Simulation summary

r2SCAN gives a threefold-coordinated Ga atom with one dangling bond and three As neighbours, near the interface between HfO2 and GaAs(110) (1.0 Å into the GaAs from interface 1, the upper (110) face of GaAs against HfO2, total charge 0, reaction: Ga• + H2O → Ga-OH + H) (remark: one path at one site in one model; the released atom ends up bonded, not free; may include a change elsewhere in the stack; the reactants have a lower arrangement; only H's modes are counted; not checked against measurements) a ΔE_ZPE‡ (forward, H) of -0.201 eV, a zero-point energy contribution to the forward reaction barrier for deuterium of -0.142 eV, a ΔZPE of the reverse barrier with hydrogen of -0.044 eV, a change in reverse barrier height due to zero-point energy, D case of -0.031 eV, a ΔZPE of reaction for H of -0.157 eV and a difference in zero-point energy between products and reactants, with deuterium of -0.111 eV.
PBEsol on r²SCAN geometries gives interstitially incorporated Ti in amorphous HfSiO4 (lowest-energy site per supercell, averaged over supercells) (remark: not checked against measurements; a learned potential made the glass; this method may prefer other sites) a (3+/2+) level relative to the valence band maximum of 2.44 eV and a (2+/0) level relative to the valence band maximum of 3.24 eV.
DD-RSH-CAM gives Sb_Ga in ordered Ga0.875Al0.125As (F-43m) (ordered-alloy cell, site 4a, As coordination number 4, mean interatomic distance to these As atoms 2.46 Å) a minimum Sb–As interatomic distance in charge state +2 of 2.59 angstrom, a Δr(Sb) from the lattice site, q = +2 of 0.03 angstrom, a minimum Sb–As interatomic distance in charge state +1 of 2.63 angstrom, a Δr(Sb) from the lattice site, q = +1 of 0.12 angstrom, a minimum Sb–As interatomic distance in charge state 0 of 2.67 angstrom and a Δr(Sb) from the lattice site, q = 0 of 0.50 angstrom.
r²SCAN with semicore states predicts that a Ga atom (bonded to 5 O at 1.82 to 2.26 Å) in In-Ga-O in the amorphous phase (In:Ga at. ratio 1:5) (defect-free quenched configuration #7) (remark: such values missed their lab check; a learned potential made the glass) has a C_Q (e²qQ/h) of ⁷¹Ga of 30.8 MHz.